BaBiS2F [P4/nmm], (100) surface, 6.3 Å film
functional: HSE06
mean distance to the nearest neighbour: 2.574 Å
distance between the film's outermost nuclei: 4.588 Å
shortest distance between two atoms: 2.435 Å

CaCoPdGe2 [I-4m2], (100) surface, 6.1 Å film
functional: PBEsol
mean distance to the nearest neighbour: 2.490 Å
distance between the film's outermost nuclei: 4.563 Å
shortest distance between two atoms: 2.280 Å

Ti-Ta-Co compound Ti4TaCo5 [#123], (1 0 1) surface plane, 11.4 Å film
functional: r²SCAN
mean distance to the nearest neighbour: 2.521 Å
distance between the film's outermost nuclei: 10.82 Å
shortest distance between two atoms: 2.429 Å

Fe-Pt-Ni compound Fe4PtNi3 [#160], (11-20) surface plane, 6.4 Å film
functional: PBEsol
mean distance to the nearest neighbour: 2.400 Å
distance between the film's outermost nuclei: 5.444 Å
shortest distance between two atoms: 2.299 Å

WRh2 [I41/amd], (001) surface, 22.9 Å film
functional: r²SCAN
mean distance to the nearest neighbour: 2.659 Å
distance between the film's outermost nuclei: 21.05 Å
shortest distance between two atoms: 2.573 Å

lanthanum bismuth sulfide (La3Bi2S) [#164], (11-20) surface plane, 4.5 Å film
functional: r²SCAN
mean distance to the nearest neighbour: 2.964 Å
distance between the film's outermost nuclei: 2.870 Å
shortest distance between two atoms: 2.766 Å

Ag2GeS2Se [#36], (1 0 0) surface plane, 17.7 Å film
functional: HSE06
mean distance to the nearest neighbour: 2.329 Å
distance between the film's outermost nuclei: 15.86 Å
shortest distance between two atoms: 2.179 Å

ordered MgS0.2Te0.8 [#119], (1 0 0) surface plane, 9.0 Å film
functional: r²SCAN
mean distance to the nearest neighbour: 2.645 Å
distance between the film's outermost nuclei: 7.939 Å
shortest distance between two atoms: 2.410 Å